DFT results

the Ag-Au-Ga compound Ag3Au5Ga6 (Amm2, no. 38) was studied in r2SCAN, where its ρ_calc equals 11.66 g/cm³, its ⟨dNN⟩ equals 2.720 Å, its lattice constant a equals 4.235 Å, its length of lattice vector b equals 3.983 Å, its lattice parameter c equals 29.15 Å and its average distance d_avg from Ag to the 12 nearest atoms equals 2.922 Å.